Simulation summary

PBEsol on HSE06 geometries gives Ga on the As site (Ga(As)) in zinc-blende GaAs (F-43m, cubic) (charge +1, spin 3/2, about Td symmetry, nucleus: As with 4 Ga at 2.45 to 2.46 Å, 6.94 Å from the atom with the most spin, mean of 12 alike) (remark: the ground state is unsure; the isotropic part lacks core polarization; in a test radical the isotropic part was over 25% off the all-electron value) an isotropic hyperfine coupling to arsenic-75 of -0.15 MHz and a ⁷⁵As dipolar hyperfine coupling A_dip (A∥ = A_iso + 2A_dip) of 0.76 MHz.